First-principles data

* Au3Sn2Si3P6 (I-43m), (100) surface: r2SCAN meta-GGA (remark: may be polar) specific surface energy 0.8 J m⁻²
* RbKPdP2 (Cmcm), (110) surface: r2SCAN+rVV10 specific surface energy 0.4 J m⁻²